Simulation summary

r2SCAN+rVV10 run on adsorbate-free m-HfO2(001), etch step CF3I(g) → CF3 (on 1 O) + I (on 2 Hf), with the surface's O-Hf and Hf-O formed, and O-Hf and Hf-O parted (CF3I breaking its C-I bond), cell area 1.06 nm² (remark: the surface is metastable, as it has a lower form) finished: I-C distance at the transition state (a bond that the reaction breaks) = 2.57 Å, lower bound on the transition state's imaginary frequency = 252 cm-1